First-principles data

hexagonal YAuGe (yttrium gold germanide) in P6_3mc, no. 186
functional: DFT-LDA
formation energy per atom: -0.96 eV atom⁻¹